Calculated properties

Within GGA-PBEsol, In3GaAl2As6 (Cm) is found to have a theoretical smallest valence-to-conduction band gap at the same k-point of 0.365 eV.
CdV4O10 (No. 38) (-0.75% uniaxial strain along [001]) was studied in GGA-PBEsol, where its density of states within about 0.4 eV of the Fermi energy equals 0.245 states/eV per atom, its spin polarization P close to the Fermi level equals 83.01 %, its maximum spin magnetic moment on a single atom equals 0.546 μB, its strain energy per atom equals 0.137 meV/atom and its uniaxial stress (+ tensile, − compressive) equals -0.366 GPa.
Within GGA-PBEsol, Au3NiMn2 (No. 65) is found to have a magnetic moment of 0.00 μ_B/atom.
Ga7Ni2Sc (No. 139) was studied in AM05, where its density of states within about 0.2 eV of the Fermi energy equals 0.276 states/eV per atom.
Cd3MgO4 (No. 65) (Cmmm order) was studied in N12, where its V/N equals 12.1 Å³ per atom.
Within PET-OMAD-S (machine-learned potential), NiCaBr6 (No. 148) is found to have a C44 of 14.00 GPa, a ν_VRH of 0.371, a longitudinal sound velocity v_l (polycrystalline) of 3.031 km s⁻¹, a polycrystalline shear wave velocity of 1.373 km s⁻¹ and a Debye temperature from elastic constants of 155.2 K.
Within GFN1-xTB (tight binding), SiGe2 (C2221) is found to have a Debye temperature from elastic constants of 348.3 K.
GaMgSiN3 (No. 9) (+1% biaxial strain in the (001) plane) was studied in HSE06, where its theoretical smallest valence-to-conduction band gap at the same k-point equals 4.935 eV, its directional harmonic mean hole mass ⟨1/m_h*⟩⁻¹ equals 1.230 m0, its strain energy per atom equals 2.722 meV/atom and its mean in-plane stress σ_∥ (positive = tensile) equals 4.065 GPa.